crystal & symmetry & case & observed & method & remark & resistivity at 300 K [μΩ cm] \\
\hline
C40 Si$_{2}$V & P6$_{4}$22 & - & resistivity 66.5 μΩ cm (hexagonal) & r²SCAN & - & 50.4 \\
Mo$_{6}$NbTi & Amm2 & - & - & r²SCAN & - & 6.5 \\
AgCu$_{5}$ & R32 & - & - & GGA-PBEsol & - & 2.8 \\
C$_{5}$Mo$_{2}$TaW$_{2}$ & P3m1 & - & - & r²SCAN & - & 24.0 \\
BaAl2AgSi & I4mm & - & - & GGA-PBEsol & - & 24.5 \\
Ti6CuTe2 & P-62m & - & - & r²SCAN & doubtful & 56.2 \\
AsCMoTi & P6$_{3}$mc & - & - & GGA-PBEsol & - & 32.4 \\
BaZn & P4/mmm & - & - & r²SCAN & - & 27.1 \\
Ni$_{3}$Sc$_{2}$Y & P4/mmm & at the lattice parameters of YSc$_{2}$Pd$_{3}$ & - & r²SCAN & - & 20.7 \\
SrW2Si2C & P4/mmm & - & - & r²SCAN & - & 53.1 \\
CSi$_{3}$ & Pmn2$_{1}$ & (100) in-plane biaxial strain of -1.5%, no out-of-plane cell relaxation & - & GGA-PBEsol & doubtful & 95.2 \\
Ti2NbAl3 & Cmmm & - & - & GGA-PBEsol & - & 22.9 \\
La$_{2}$Ni$_{3}$Si & P$\bar{6}$m2 & - & - & r²SCAN & - & 39.2 \\
PSi$_{2}$Zr$_{6}$ & P$\bar{6}$2m & at the lattice parameters of Zr$_{6}$Al$_{2}$P & - & GGA-PBEsol & - & 33.6 \\
CuNPdSr$_{2}$ & P4/mmm & - & - & GGA-PBEsol & doubtful & 54.2 \\
P$_{2}$Ta & Immm & - & - & r²SCAN & doubtful & 45.5 \\
CNSn$_{2}$Zr$_{4}$ & P$\bar{3}$m1 & - & - & r²SCAN & - & 20.3 \\
RuSiY & P4/nmm & - & - & r²SCAN & - & 42.5 \\
TaW2Mo & C2/m & - & - & r²SCAN & - & 4.5 \\
Au$_{4}$CuIn & C2/m & at the lattice parameters of Au$_{4}$AgIn & - & GGA-PBEsol & - & 11.9 \\
MoTaV$_{2}$W$_{2}$ & Amm2 & - & - & r²SCAN & - & 10.2 \\
CaPdAg4 & F-43m & - & - & r²SCAN & - & 15.3 \\
ScZr3 & P4/mmm & on the lattice of YZr3 & - & r²SCAN & - & 87.1 \\
AlCuGaTi & Pmmm & - & - & r²SCAN & - & 11.8 \\
Ba$_{3}$Sr & Cmmm & - & - & GGA-PBEsol & - & 43.4 \\
NiSi$_{2}$ & I4/mcm & - & NiSi2 (Fm-3m): resistivity 50 μΩ cm & r²SCAN & - & 13.8 \\
VNbW2C2 & Pm & - & - & GGA-PBEsol & - & 12.1 \\
CSi$_{2}$Ti$_{6}$ & P$\bar{6}$2m & - & - & r²SCAN & - & 19.6 \\
C$_{3}$Hf$_{2}$Mo$_{2}$ & I4/mmm & - & - & r²SCAN & - & 37.9 \\
CGe$_{3}$ & R3m & -0.75% uniaxial strain parallel to [11$\bar{2}$0] & - & r²SCAN & doubtful & 60.9 \\
NbTiZn$_{2}$ & P4/mmm & - & - & r²SCAN & - & 18.6 \\
GaPtV$_{2}$ & P4/mmm & - & - & GGA-PBEsol & - & 28.0 \\